compound  symmetry  case  method  remark  result
Ba3MgSi2  Ibam  -  r2SCAN  -  rms displacement along one axis at 0 K (Ba) 0.045 Å; rms displacement along one axis at 0 K (Mg) 0.064 Å; rms displacement along one axis at 0 K (Si) 0.060 Å
KGaH2  Cmcm  mobile electrons  r²SCAN + SOC  -  Seebeck coefficient at 900 K (doping 1e+18 per cm³) -506 μV/K; Seebeck coefficient at 900 K (doping 1e+19 per cm³) -312 μV/K; Seebeck coefficient at 900 K (doping 1e+20 per cm³) -148 μV/K
RhAsTe  P213  holes  r²SCAN + SOC  The undoped crystal's own electrons and holes change the coefficient by 10 μV/K or more up to 10¹⁸ per cm³ at 600 K and up to 10¹⁹ at 900 K, and the second set's often at heavier doping and lower temperature too. Those values hang on the gap, and on giving electrons and holes the same relaxation time. r2SCAN usually makes a gap too narrow. HSE06 gives these bands a gap of 0.96 eV  Seebeck coefficient at 600 K (doping 1e+18 per cm³) 578 μV/K; Seebeck coefficient at 600 K (doping 1e+19 per cm³) 441 μV/K; Seebeck coefficient at 600 K (doping 1e+20 per cm³) 252 μV/K; Seebeck coefficient at 600 K (doping 1e+21 per cm³) 98 μV/K
WMoTe4  P-6m2  at a temperature of 300 K  r²SCAN+rVV10  -  frequency below which heat is carried (50%) 50 cm-1; frequency below which heat is carried (90%) 88 cm-1
HgCd3Te4  P-4m2  -  r²SCAN+rVV10  -  rms displacement along one axis at 0 K (Hg) 0.049 Å; rms displacement along one axis at 0 K (Cd) 0.049 Å; rms displacement along one axis at 0 K (Te) 0.043 Å
tetragonal Sr2CaWO6  -  mobile electrons  r²SCAN + SOC  -  Seebeck coefficient at 900 K (doping 1e+18 per cm³) -760 μV/K; Seebeck coefficient at 900 K (doping 1e+19 per cm³) -562 μV/K; Seebeck coefficient at 900 K (doping 1e+20 per cm³) -365 μV/K; Seebeck coefficient at 900 K (doping 1e+21 per cm³) -178 μV/K
NiCO4  P21  -  r²SCAN+U  without LO-TO splitting  highest zone-center phonon frequency 1622 cm-1
Na2Ti3O7-type Li2Ti3O7  -  at a temperature of 300 K  r2SCAN  -  lattice thermal conductivity within one 100 nm grain (a) 2.0 W/(m K); lattice thermal conductivity within one 100 nm grain (b) 5.2 W/(m K); lattice thermal conductivity within one 100 nm grain (c) 3.5 W/(m K)
Mo3Sb7  Im-3m  -  r2SCAN  -  mean on site force constant (Mo) 223 N/m; mean on site force constant (Sb) 111 N/m
NaErO2  R-3m  at a temperature of 600 K  r2SCAN  -  median speed (heat carriers along the best direction) 2.6 km/s; median lifetime (heat carriers along the best direction) 3.5 ps
delafossite CuGaO2  -  at a temperature of 300 K  r2SCAN  -  lattice thermal conductivity 30 W/(m K); isotopically pure lattice thermal conductivity 30 W/(m K); lattice thermal conductivity in 100 nm grains 14 W/(m K); lattice thermal diffusivity 10 mm²/s; isochoric heat capacity 2.93 MJ/(m³ K); heat capacity weighted anharmonic linewidth percent of frequency 1.7
SrSnTa2O7  I-4m2  -  r2SCAN  has imaginary modes  electronic permittivity 5.05; refractive index 2.25; birefringence 0.044; reflectance below the gap 0.147; electronic polarisability 22.4 Å³ per formula unit; highest polar longitudinal frequency 771 cm-1
Sr2IrTaO6  C2/m  -  r2SCAN  without LO-TO splitting  highest zone-center phonon frequency 843 cm-1
HgCdTeSe  R3m  at 300 K  r²SCAN+rVV10  -  lattice thermal conductivity within one 100 nm grain (a) 0.84 W/(m K); lattice thermal conductivity within one 100 nm grain (b) 0.84 W/(m K); lattice thermal conductivity within one 100 nm grain (c) 0.50 W/(m K)
FrLiPo  P4/nmm  at a temperature of 300 K  r²SCAN+rVV10  -  lattice thermal conductivity within one 100 nm grain (a) 0.81 W/(m K); lattice thermal conductivity within one 100 nm grain (b) 0.81 W/(m K); lattice thermal conductivity within one 100 nm grain (c) 0.36 W/(m K)
Ruddlesden-Popper Sr3Fe2O6  I4/mmm  -  PBEsol+U  without LO-TO splitting  highest zone-center phonon frequency 634 cm-1